{"formula": "ordered ZnS0.25Se0.75 (11-20)", "sg": "R3m", "case": "d_slab = 5.9 Å", "xc": "PBEsol", "E_surf [J/m^2]": 0.46}
{"formula": "TiNbN2 (11-20)", "sg": "P-6m2", "case": "d_slab = 5.8 Å", "xc": "PBE", "remark": "doubtful: it includes the strain energy of another functional's geometry", "E_surf [J/m^2]": 2.75}
{"formula": "Al5GaN6 (10-10)", "sg": "P31m", "case": "d_slab = 9.4 Å", "xc": "PBE+D3", "remark": "doubtful: it includes the strain energy of another functional's geometry", "E_surf [J/m^2]": 2.60}
{"formula": "zinc telluride (110)", "case": "d_slab = 13.1 Å", "xc": "bond-order (force field)", "E_surf [J/m^2]": 0.74, "expt.": "surface energy = 0.56 J/m² ((110) face, fracture energy, fracture experiments)"}
{"formula": "ordered SrHf0.5Ti0.5O3 (100)", "sg": "I4/m", "case": "d_slab = 5.6 Å", "xc": "PBEsol", "E_surf [J/m^2]": 1.07}
{"formula": "CoNi2Si6 (100)", "sg": "Immm", "case": "d_slab = 3.8 Å", "xc": "PET-OMat-S (machine-learned potential)", "E_surf [J/m^2]": 1.38}
{"formula": "PtNiSi2", "sg": "Pmn21", "case": "(100) surface, 3.5 Å film", "xc": "r²SCAN", "remark": "doubtful: it includes the strain energy of another functional's geometry", "E_surf [J/m^2]": 1.50}
{"formula": "umangite (Cu3Se2)", "case": "(100) facet, d_slab = 6.2 Å", "xc": "r²SCAN", "remark": "doubtful: it includes the strain energy of another functional's geometry", "E_surf [J/m^2]": 1.09}